When Si2GeO6 (space group #21) is calculated with revPBE (remark: doubtful: it includes the strain energy of another functional's geometry), the energy of mixing from SiO2 and GeO2 in the P6222 structure is 10.22 meV/atom.